Simulation summary

[hybrid DFT (HSE06)] tetragonal Al2FeMn (I-4m2): DOS near E_F (about ±0.2 eV) = 0.347 states/eV per atom, near-E_F spin polarization = -53.44 %, maximum local spin moment = 3.460 μB
[HISS] tetragonal ordered Mg0.25Cd0.25Zn0.5S (I-42m), Cu-for-Zn substitution, 1 in 8: theoretical maximum gap around the Fermi energy = 2.906 eV, theoretical energy gap between occupied and unoccupied states = 0.000 eV, total spin magnetic moment of the cell = 1 μB, maximum local spin moment = 0.343 μB
[hybrid DFT (HSE06)] monoclinic C4Ti2V3 (001) (C2/m), 6.3 Å film: DOS near E_F (about ±0.2 eV) = 0.447 states/eV per atom
[PBEsol+SOC] Al2B6N5P3 (P3m1), Se substituting for P (site 1 of 3), 16.7% Se: total spin magnetic moment of the cell = 0.982 μB, maximum local spin moment = 0.332 μB, largest orbital moment magnitude on any atom = 0.001 μB
[DFT (r2SCAN)] SiAs (silicon monoarsenide), neutral As-on-Si antisite (site 2 of 3) in a sheet, 36-atom cell: vertical distance between the top and bottom atoms = 4.876 Å, avg. 1NN radial relaxation around the defect (+ outward, − inward) = 0.134 Å, maximum host-atom displacement Δr_max = 0.200 Å
[DFT (r2SCAN)] orthorhombic MgS2SeZn2 (100) (Imm2), 11.7 Å film: CBM depth below vacuum = 3.3 eV
[PET-OMat-S (machine-learned potential)] rhombohedral Al2Mo3W2 (R-3m): cell volume per atom = 16 Å³ per atom
[DFT (r2SCAN)] orthorhombic AgAu3CaP2 (Amm2): mean bond length at the Au site for 9-fold coordination = 2.909 Å